DFT results

We ran PBEsol on Pb<sub>3</sub>SiGe<sub>4</sub> (#38) and found that its lowest optical-branch frequency at the BZ center (negative for an imaginary mode) is 16.04 cm-1.